Calculated properties

At the r²SCAN level, Ni3CoO6 in Pc shows an incompressibility of 242 GPa. According to r²SCAN, Pd4Ag3Hg in Cmcm has an incompressibility of 138 GPa. At the r2SCAN+rVV10 level, monoclinic ZnCl2 shows an incompressibility of 17 GPa. When ZnCl2 (distorted CdI2 type) is measured, the bulk modulus is 45 GPa (high-pressure phase). At the r²SCAN level, KBiS2 in C2/m shows an incompressibility of 41 GPa.